{"formula": "amorphous In-Ga-Zn oxide (In:Ga:Zn = 2:1:2)", "case": "O atom (bonded to 2 In, 1 Ga and 1 Zn; 2.66 Å from the defect) at interstitial H (charge -1; as H on metal; nearest metals Ga at 1.7 Å, Ga at 1.8 Å, In at 2.7 Å, Zn at 3.0 Å and Ga at 3.3 Å)", "xc": "LAK on r2SCAN geometries", "remark": "such values missed their lab check; a learned potential made the glass; usually not the lowest form at this charge", "nuclear quadrupole coupling constant C_Q of ¹⁷O [MHz]": -2.40}
{"formula": "amorphous gallium-zinc oxide (5:1 Ga:Zn)", "case": "O atom (bonded to 2 Ga and 1 Zn; 2.65 Å from the defect) at an O vacancy holding two H (charge 0; as two H on metals; the missing O was bonded to 3 Ga; nearest metals Ga at 1.6 Å, Ga at 2.0 Å, Ga at 2.1 Å, Ga at 3.5 Å and Ga at 3.5 Å)", "xc": "LAK on r2SCAN geometries", "remark": "such values missed their lab check; a learned potential made the glass", "nuclear quadrupole coupling constant C_Q of ¹⁷O [MHz]": 4.98}